[DFT-r2SCAN] tungsten trioxide (No. 14), H in an interstitial position (H_{i}): Bader charge on H for defect charge state q = +1 = 0.64 e
[optB88-vdW//r2SCAN+rVV10] bare W(110) surface, bis(ethylbenzene)molybdenum adsorbed on a full inhibitor layer of aniline (bound by aniline → C6H6N* + ½ H2; 2.0 per nm²), 1.48 nm² cell (remark: not checked against measurements; a structure isn't fully relaxed): energy of molecular adsorption, with negative values meaning bound = -1.30 eV
[B2GP-PLYP-D3(BJ)//ωB97X-D3(BJ)] gaseous TaOI2, name: diiodooxotantalum (remark: not checked against measurements; probably a little low, as the bonds to iodine come out too short): EA (vertical) = 1.79 eV
[r2SCAN+rVV10] a free-standing (-111) film of 3 cation layers cut from monoclinic (P21/c) ZrO2, bare (remark: the same calculation in HSE06 missed its lab check; the k-mesh can miss a band edge): IE from the bulk valence band edge (two-face mean) = 7.15 eV
[DD-PBE0 on HSE06 geometries] low quartz (silica), Fe-for-Si substitution (Fe_{Si}), charge +1, spin 3/2, about C2 symmetry, nucleus: Fe with 4 O at 1.69 Å, part of the defect and with the most spin: net unpaired spin inside the atomic Voronoi polyhedron = 3.247 electrons
[DFT (LDA)] SrCeO3 crystallized as a defect pyrochlore, stress-free (remark: not checked against measurements; the defect-pyrochlore cell is probably only metastable; the defect-pyrochlore cell is partly reconstructed; the defect-pyrochlore cell's phonons weren't tested): energy difference ΔE relative to the perovskite structure = 302.7 meV per formula unit
[PBEsol + Landauer transport] ruthenium at a Σ3 (112)[1-10] symmetrical tilt grain boundary in face-centered cubic copper, substituting for Cu, 3.19 solute atoms per nm² (remark: the same calculation in r2SCAN missed its lab check on pure metals' clean boundaries; may not be converged): Δγ_GB (specific resistance change from the clean GB) = 0.469 fΩ m², specific resistance = 0.573 fΩ m², mean probability of electron backscattering at the interface = 39.3 %, Landauer conductance divided by cross-sectional area = 0.6851 ×10¹⁵ S/m²
[DFT-r2SCAN] bare 4H-SiC(11-20), recoil ejection of C from the surface, kick along the outward normal to the C atom, which has 3 C-Si bonds to the surface and is outermost, 1.07 nm² cell at 0 K (remark: Bader's method divides the host's own bonds unreliably): Bader effective charge of the struck carbon atom before momentum transfer = -2.61 e, average Bader charge on the bonded Si neighbours prior to recoil = 2.62 e
[r2SCAN+rVV10] lutetium-doped wurtzite GaN (4.17% of cation sites), stress-free, one quasi-random Ga46Lu2N48 cell (remark: this method missed its lab check): electronic dielectric constant in the basal plane = 5.46, out-of-plane optical dielectric constant (parallel to c) = 5.61
[DFT-PBEsol] θ-tantalum nitride (No. 187), diffusion of the In_{Ta}-V_{Ta} complex, path: the lowest for long-range travel within one plane (remark: a rival form or path lies close; not checked against measurements): migration volume ΔV_m = ∂E_m/∂P = 1.6 Å³, dE_m/dε for in-plane biaxial strain, (001) plane (ε > 0 in tension) = -87 meV/%, minimum strain derivative of the migration barrier over orientations, uniaxial stress along [100] (tensile strain positive) = -88 meV/%, maximum strain derivative of the migration barrier over orientations, uniaxial stress along [100] (tensile strain positive) = 84 meV/%
[rev-vdW-DF2] solid Ga(C10H18N3)H2 (C10H18N3 has SMILES CN(C)Cc1ccc(CN(C)C)[n-]1), molecular crystal, space group P21/c, 4 formula units per primitive cell, hypothetical packing copied from the Al analogue: ρ_calc = 1.349 g/cm^3, unique-axis lattice constant = 8.860 Å
[DFT (LDA)] rutile TiO2, (101) film clamped to the lattice of MoO2, space group P1, the ideal rutile cell's axes, single domain at 0 K and fixed strain (remark: the same calculation in r2SCAN+rVV10 missed its lab check; undoped rutile TiO2 comes out much too soft): orientationally averaged static dielectric constant = 161, total (electronic + ionic) out-of-plane dielectric constant = 151, ε_a(0) = 107, b-axis static dielectric constant = 125, static k value in the c direction = 252
[r2SCAN+rVV10] (2×1) Si(100) with H on every dimer atom, one each, etch step (*Si)2(*SiH)GeH + HCl(g) → (*Si)(*SiH)GeHCl + *SiH (HCl breaking the Ge-Si back bond; Ge in place of the reacting Si atom), 1.18 nm² cell: ZPE correction to the reaction energy (separated reactants → product) = 0.06 eV
[PBE0-D3(BJ)] gas-phase reaction Cu(MeCp)2 → Cu(MeCp) + MeCp: min. d(Cu-C) to the dissociating ligand, reactant structure = 2.030 Å, maximum Cu–C bond distance to the dissociating ligand in the undissociated reactant = 3.033 Å, total WMBO to the leaving ligand = 0.77, Bader fragment charge of the leaving ligand before dissociation = -0.27 e, vertical electronic dissociation energy (unrelaxed fragments) = 249 kJ/mol
[B2GP-PLYP-D3(BJ)//ωB97X-D3(BJ)] gaseous Ir(C5Me5)(CO)2, name: dicarbonyl(pentamethylcyclopentadienyl)iridium (remark: not checked against measurements; the ion is at best metastable; a dipole-bound anion wouldn't show in this basis): adiabatic electron affinity (EA_a) = 0.13 eV
[RPBE//rev-vdW-DF2] surface reaction CH2CH(ad) → CH2(ad) + CH(ad) on Si-terminated TiSi2(021) (C49 phase, axis order a < c < b) (remark: not checked against measurements): ΔE_r (each adsorbed species calculated separately) = -0.20 eV
[PBEsol ΔSCF on HSE06 geometries] HfO2/SiO2 on Si(001) (model 2), Si atom (bonded to 2 O at 1.63 to 1.64 Å and 2 Si at 2.34 to 2.37 Å; 0.5 Å into the Si from the Si/SiO2 interface at the channel's lower face) in a stack (remark: atoms' shifts narrowly missed their lab check; one small model of the interface; the frozen core made Si's shifts 12% too large in test molecules): Si 2p XPS peak shift towards higher binding energy from the average position inside the elemental silicon = 1.57 eV, initial-state contribution to the Si 2p core-level shift relative to the mean line inside the Si = 0.88 eV, ΔBE(Si 2p) from final-state screening (vs. silicon interior average) = 0.69 eV
[rev-vdW-DF2] HI adsorbed on the Ir(111) surface (remark: some starts fell apart, so it may be short-lived): ΔE_ZPE upon adsorption = 0.03 eV, net charge of the adsorbed species by Bader analysis = 0.26 e, Δφ on adsorption at 1.03 nm² per adsorbate = -0.84 eV, highest unscaled harmonic adsorbate frequency ω_max = 2022 cm-1
[r2SCAN with spin–orbit coupling + Boltzmann transport with a constant mean free path] Cu8Rb3Se6 (No. 12), r2SCAN structure, axes b < c < a (remark: the same calculation in r2SCAN missed its lab check; so anisotropic that a polycrystal's value can lie far from the mean; numerically unsure, as it hardly conducts in one direction): ordinary R_H at 295 K (low-field limit, directional average, negative if electron-like) = 8.76 ×10⁻¹⁰ m³/C
[DFT-r2SCAN] O interstitial in low-density amorphous InGaZnO4 (5.53 g/cm³), at a site where it rests at charge 0 as a peroxide ion, with O bonded to Zn at 1.96 Å, In at 2.13 Å, and O bonded to In at 2.18 Å, In at 2.24 Å, In at 2.33 Å, Fermi level at the conduction band minimum, against ½O2 (remark: a learned potential made the glass; not checked against measurements, and a related check on crystals missed; a single hole may be bound too weakly; one site in one model; includes a lasting rearrangement of the glass): E_form, charge state -1 = 0.07 eV
[TASK on r2SCAN+rVV10 geometries] a shorted capacitor of tetragonal (P4mm) PbTiO3 (001) between Pt(001) electrodes, 21 cation planes thick, ending in PbO, fcc Pt strained to fit the film, abrupt single-domain model (remark: the same calculation in HSE06 missed its lab check): electron barrier height for polarization directed away from the interface = 1.55 eV, n-type Schottky barrier with polarisation pointing towards the interface = 1.11 eV, hole injection barrier at the electrode from which the polarization points away = 0.99 eV, p-type Schottky barrier with polarisation pointing towards the interface = 1.43 eV
[r2SCAN+rVV10] AlN(10-10) passivated with one NH2 group on every outermost Al and one H atom on every outermost N, band of the N-H stretch of weakly hydrogen-bonded NH bonded to three Al (one mode per cell) at the reacting site before the step N-H* + MoO2Cl2 → N-MoO2Cl* + HCl, 0.9 nm² cell (remark: rough for a hydrogen-bonded group): Morse-estimated fundamental ν_01 = 3122 cm-1
[DFT-r2SCAN] zinc- and hafnium-codoped wurtzite Al0.67Sc0.33N, with 2.08% and 2.08% of cation sites occupied, respectively, stress-free, one quasi-random Al30Sc16HfZnN48 cell (remark: the same calculation in r2SCAN+rVV10 missed its lab check): electronic dielectric constant in the basal plane = 5.04, out-of-plane optical dielectric constant (parallel to c) = 5.30
[PBE0-D3(BJ)//ωB97X-D3(BJ)] the gas-phase ion-pair formation e⁻ + B(CF3)2 → B(CF3)⁻ + CF3⁺ + e⁻ (remark: not checked against measurements): thermochemical onset at 0 K = 11.33 eV